{"compound": "Ca2TiZrO6", "space_group": "P4/mmm", "system": "on the lattice of Pb2TiZrO6", "method": "DFT-LDA", "calculated band gap [eV]": 2.24}